DFT results

Task: estimate the r2SCAN+SOC result for LuRbP2O7 (P21/c).
Answer: r2SCAN band gap with spin-orbit coupling 5.73 eV

Q: What does r2SCAN+SOC give for SnCaTeO6 (P312)?
A: The r2SCAN band gap with spin-orbit coupling is 3.45 eV.

Q: What does r2SCAN+SOC give for C10H10BrO5P (P-1)?
A: The r2SCAN band gap with spin-orbit coupling is 2.64 eV.

Task: estimate the r2SCAN+SOC result for K3Tl2AcO6 (C2/m).
Answer: r2SCAN band gap with spin-orbit coupling 0.99 eV

Task: estimate the r2SCAN+SOC result for InYTl2Cl6 (R3).
Answer: r2SCAN band gap with spin-orbit coupling 2.80 eV

Task: estimate the r2SCAN+SOC result for ordered BaAs0.5P0.5 (Cm).
Answer: r2SCAN band gap with spin-orbit coupling 0.20 eV

Q: What does r2SCAN+SOC give for Pt3Ba2O8 (R-3m)?
A: The r2SCAN band gap with spin-orbit coupling is 0.64 eV.

Task: estimate the r2SCAN+SOC result for In2(N2H6)F8·2H2O (P-1).
Answer: r2SCAN band gap with spin-orbit coupling 5.84 eV

Q: What does r2SCAN+SOC give for C10H13AgO2S2 (P-1)?
A: The r2SCAN band gap with spin-orbit coupling is 2.79 eV.

Task: estimate the r2SCAN+SOC result for ordered BiSbTe1.5Se1.5 (R3m).
Answer: r2SCAN band gap with spin-orbit coupling 0.10 eV

Task: estimate the r2SCAN+SOC result for In2Tl3KBr6 (C2/m).
Answer: r2SCAN band gap with spin-orbit coupling 2.09 eV

Q: What does r2SCAN+SOC give for anatase-type zirconia?
A: The r2SCAN band gap with spin-orbit coupling is 4.49 eV.
Experimentally, ZrO2 (phase not stated) has a band gap of 5.8 eV (gate oxide).

Q: What does r2SCAN+SOC give for C10H10N4O2 (C2/c)?
A: The r2SCAN band gap with spin-orbit coupling is 2.93 eV.

Q: What does r2SCAN+SOC give for HfSc2Rb2Te6 (C2/m)?
A: The r2SCAN band gap with spin-orbit coupling is 0.49 eV.

Task: estimate the r2SCAN+SOC result for Sb2TeI (R-3m).
Answer: r2SCAN band gap with spin-orbit coupling 0.09 eV

Task: estimate the r2SCAN+SOC result for C17H14O3S2 (P-1).
Answer: r2SCAN band gap with spin-orbit coupling 2.96 eV